## Rb2ZnO2 in Ibam, (010) surface
r2SCAN+rVV10 results
VBM depth below vacuum: 2.3 eV

## Mg1 O2 Zn1 in Cmmm, orthorhombic
G0W0 from r2SCAN results
calculated Eg^QP (G₀W₀): 4.65 eV
observed: Mg0.5Zn0.5O (alloy): band gap = 4.5 eV (film, metastable solid solution)

## In1 K1 Te2 in I4/mcm, tetragonal
the study of doping limits (r2SCAN+rVV10, against HSE06's band edges) results
n-type doping limit (E_CBM − EF): -0.40 eV

## Co1 La2 Li1 O6 in R-3, rhombohedral
r2SCAN+U results
V/N: 11 Å³/atom

## Ta3Co3GaSiAs in P212121, (101) surface, no spin
r²SCAN results
WF: 4.2 eV

## Bi3 La2 Rh1 Te9 in P31m, trigonal
r2SCAN+rVV10 results
bulk modulus K: 30 GPa

## Al1 As1 K2 S1 in Pbam, orthorhombic
HSE06+D3 results
calculated minimum direct band gap: 2.64 eV
calculated band gap with SOC: 2.64 eV
ρ: 2.64 g/cc
decomposition energy ΔEd (compound minus competing phases): 28 meV/atom

## SrLaMgTaO6 in P21
r2SCAN+U, scaled to measurement results
r²SCAN+U emission energy Eem of Mn²⁺: 1.58 eV

## Au1 Mn1 Te4 in P2_1/c, monoclinic
r²SCAN results
V/N: 28 Å³/atom

## Ca5Cu2Ga2As4S2 in P63mc
HSE06 results
calculated energy band gap: 0.5 eV

## In1 Lu1 O3 in P6_3cm, hexagonal
r²SCAN results
ρ: 8.25 g/cc
decomposition energy ΔEd (compound minus competing phases): 28 meV/atom
atomization energy per atom: 5.84 eV atom⁻¹
observed: density = 8.3 g/cm³

## Nb1 O6 Ti1 Y1 in P2_1/c, monoclinic
r²SCAN results
clamped-ion permittivity ε∞ computed with the r2SCAN functional: 4.95

## O3 Sc1 Th1 in Pnma, orthorhombic, (100)-oriented surface
r2SCAN+rVV10 results
specific surface energy: 0.6 J/m^2

## Ca3 Lu8 O16 Sr1 in Pmn2_1, orthorhombic
an estimate of Ce³⁺'s light (r2SCAN+U ΔSCF and a learned potential's force constants, scaled to measurement) results
estimated Ce³⁺ 5d→4f emission energy: 2.61 eV

## Ru2 Sc2 Zn2 Zr1 in I4/mmm, tetragonal, (001)-oriented surface, slab: large
learned potential, on a structure that it relaxed and DFT didn't results
hydrogen adsorption energy predicted by a machine-learning interatomic potential on a structure optimised by the potential rather than by DFT: -0.51 eV
CO adsorption energy from a machine learning potential (structure relaxed with that potential, not DFT): -2.78 eV
MLIP adsorption energy of H relative to that of CO (MLIP-relaxed structure, no DFT relaxation): 2.27 eV

## Zn2Ga2S5 in P1, (001) surface
r²SCAN results
specific surface energy: 0.5 J/m^2

## CaScNiGa3 in I-4m2, (001) surface, no spin
r²SCAN results
specific surface energy: 0.5 J/m^2

## Co1 Pd2 Pt2 in R-3m, rhombohedral
r²SCAN results
bulk modulus K: 217 GPa

## Hf1 Lu7 O48 Sb1 W11 in P1, triclinic
r²SCAN results
bulk modulus K: 93 GPa

## Hf15RuO32 in P1, no spin
r²SCAN results
V/N: 11 Å³/atom

## Lu2 Ni2 O7 in Fd-3m, cubic
r2SCAN+U results
V/N: 10 Å³/atom

## hydroxymagnesium bromide in P3m1, trigonal, (10-10)-oriented surface
r²SCAN results
specific surface energy: 0.2 J/m^2

## BC35N2 in Cm
r2SCAN+rVV10 results
maximum atomic magnetic moment μ_max: 0.10 μB
magnetic polarization J: 0.01 T
Fermi-level spin polarization magnitude: 21 %
FM stabilisation energy against the most favourable competing order: 33 meV per magnetic atom

## Al1 As2 Ca3 Na1 Se2 in P2/m, monoclinic
r2SCAN+rVV10 results
formation energy: -1.5 eV atom⁻¹